Simulation summary

| Compound | Space group | Case | experiment | Functional | Calculated bandgap energy [eV] |
|---|---|---|---|---|---|
| cinnabar-type mercuric telluride | - | - | HgTe (F-43m): band gap = 0.0 eV (300 K) | r2SCAN+rVV10 | 0.65 |
| Pb3 Si1 | P-4m2 | on the lattice of Sn3Si | - | LDA | 0.00 |
| Ga1 In1 P2 | Pmn2_1 | - | Ga0.5In0.5P (alloy, F-43m): band gap = 1.98 eV | PW91 | 1.04 |
| tetragonal silicon disulfide | I-42d | -1.5% uniaxial strain along [100] | - | r2SCAN | 3.46 |